Calculated properties

DFT-PBE predicts that Al2CTe (R3m) (sheared by +3% between the [1-100] and [0001] axes) has an E_strain of 1.199 meV atom⁻¹ and a σ_shear of 0.642 GPa.

DFT-PBEsol gives L21 AuAgZn2 ((001) in-plane biaxial strain of +1.6%) (remark: doubtful) an E_strain of -1.635 meV atom⁻¹.

DFT-r2SCAN predicts that Ba2SrTi3O9 (Pmm2) (-1% uniaxial strain parallel to [010]) has an E_strain of 0.944 meV atom⁻¹ and a uniaxial stress (+ tensile, − compressive) of -2.402 GPa.

SevenNet-l3i5 (machine-learned potential) gives InGa2Al2As5 (I-4m2) (+2% biaxial strain in the (001) plane) an E_strain of 5.198 meV atom⁻¹ and an average in-plane normal stress (+ tensile, − compressive) of 1.659 GPa.

DFT-PBEsol gives TiWO5 (Pm) (-3.6% uniaxial strain parallel to [001]) an E_strain of 9.660 meV atom⁻¹ and a uniaxial stress (+ tensile, − compressive) of -7.185 GPa.

PBE+D3(BJ) predicts that MoSeTe (P-6m2) (+2.25% uniaxial strain parallel to [1-100]) has an E_strain of 4.743 meV atom⁻¹ and a uniaxial stress (+ tensile, − compressive) of 3.189 GPa.

DFT-r2SCAN gives NaLi2Bi3S6 (C2/m) (+3% biaxial strain in the (010) plane, other dimensions held) an E_strain of 11.98 meV atom⁻¹ and an average in-plane normal stress (+ tensile, − compressive) of 2.648 GPa.

GFN1-xTB (tight binding) predicts that In2AsP (P-4m2) (+2% uniaxial strain along [001], other dimensions held) has an E_strain of 2.572 meV atom⁻¹ and a uniaxial stress (+ tensile, − compressive) of 1.502 GPa.

PET-MAD-S 1.6 (machine-learned potential) gives ZrNbCN (R3m) (under uniaxial strain of +3% in the [11-20] direction, other dimensions fixed) an E_strain of 13.66 meV atom⁻¹ and a uniaxial stress (+ tensile, − compressive) of 11.90 GPa.

DFT-PBEsol predicts that InGa4Sb5 (R3m) ((0001) in-plane biaxial strain of +2%, no out-of-plane cell relaxation) has an E_strain of 7.898 meV atom⁻¹ and an average in-plane normal stress (+ tensile, − compressive) of 2.116 GPa.

PET-OMat-S (machine-learned potential) gives VTaO4 (Cmmm) ((100) in-plane biaxial strain of -0.5%) an E_strain of 0.867 meV atom⁻¹ and an average in-plane normal stress (+ tensile, − compressive) of -2.476 GPa.

PBE+D3(BJ) gives ZrSnSe4 (P-3m1) (-1.2% biaxial strain in the (0001) plane) an E_strain of 3.200 meV atom⁻¹ and an average in-plane normal stress (+ tensile, − compressive) of -1.620 GPa.

PBEsol+D3 gives trigonal tellurium (P3121) ((0001) in-plane biaxial strain of -3%) an E_strain of 11.38 meV atom⁻¹ and an average in-plane normal stress (+ tensile, − compressive) of -1.942 GPa.

PET-MAD-S 1.6+D3(BJ) (machine-learned potential) gives Bi3SbTe6 (R3m) ((0001) in-plane biaxial strain of -1%) an E_strain of 1.186 meV atom⁻¹ and an average in-plane normal stress (+ tensile, − compressive) of -0.555 GPa.

DFT-PBEsol gives W2MoO9 (P-3m1) (-1.5% uniaxial strain parallel to [0001]) an E_strain of 1.831 meV atom⁻¹ and a uniaxial stress (+ tensile, − compressive) of -2.738 GPa.

PET-OMAD-S (machine-learned potential) gives Ni2Al (P-3m1) (+2% biaxial strain in the (11-20) plane) an E_strain of 8.364 meV atom⁻¹ and an average in-plane normal stress (+ tensile, − compressive) of 5.752 GPa.